DFT results

## Y3HfN4 (Cmmm)
rev-vdW-DF2 results
electronic DOS in a window of about ±0.2 eV centered on the Fermi energy: 0.141 states/eV per atom

## Ag2ZnSiS2Te2 (Fmm2)
PBEsol results
electronic DOS in a window of about ±0.2 eV centered on the Fermi energy: 0.046 states/eV per atom

## ScLaRu2Sn2 (P4mm)
r2SCAN results
electronic DOS in a window of about ±0.2 eV centered on the Fermi energy: 0.542 states/eV per atom
intraband plasma frequency ωp (isotropic average): 2.738 eV
ab-plane unscreened plasma frequency: 2.984 eV
c-axis Drude plasma frequency: 2.165 eV
directionally averaged resistivity–mean free path product: 23.20 10⁻¹⁶ Ω m²
product of resistivity and electron mean free path in the ab plane: 19.18 10⁻¹⁶ Ω m²

## AlTiPt6 (P4/mmm)
PBEsol results
electronic DOS in a window of about ±0.2 eV centered on the Fermi energy: 0.492 states/eV per atom
isotropic shear modulus μ (Hill approximation): 112.9 GPa
Young's modulus (Voigt–Reuss–Hill average): 295.9 GPa
stiffness matrix element C11: 380.0 GPa
stiffness matrix element C12: 198.3 GPa
stiffness matrix element C13: 200.9 GPa

## Ag2AsS3 (Imm2), -3% equibiaxial strain in (100)
HSE06 results
remark: doubtful: it relaxed to a cell whose proportions differ from the given one's by over 8%
electronic DOS in a window of about ±0.2 eV centered on the Fermi energy: 0.100 states/eV per atom
strain energy: 11.21 meV/atom
mean in-plane stress σ∥ (positive = tensile): -2.612 GPa

## Sc2HfIr2 (P-3m1)
PBEsol+SOC results
electronic DOS in a window of about ±0.2 eV centered on the Fermi energy: 0.631 states/eV per atom

## ZrNbSe4 (I-4m2), -1% uniaxial deformation along [001]
TASK results
electronic DOS in a window of about ±0.2 eV centered on the Fermi energy: 0.368 states/eV per atom

## TaNbWMo (F-43m)
mBEEF results
electronic DOS in a window of about ±0.2 eV centered on the Fermi energy: 0.554 states/eV per atom
Fermi velocity averaged over the Fermi surface: 8.421 10⁵ m/s